With N12, we obtain for a NbCu$_2$(10$\bar{1}$0) slab in P6/mmm, No. 191 (11.0-Å-thick slab) a vacuum work function of 4.73 eV.